First-principles data

- RuB2 (space group Pmmn), (110) surface: PBEsol surface energy 2.4 J/m²
- (110) orthorhombic O9 Te2 V2 surface (space group Fdd2, No. 43): r2SCAN surface energy 0.4 J/m²
- Y2Co3Al9 (space group Cmcm), (110) surface, no spin: r2SCAN surface energy 1.7 J/m²
- (01-12) rhombohedral C1 N2 Zn1 surface (space group R-3m, No. 166): r2SCAN surface energy 0.4 J/m²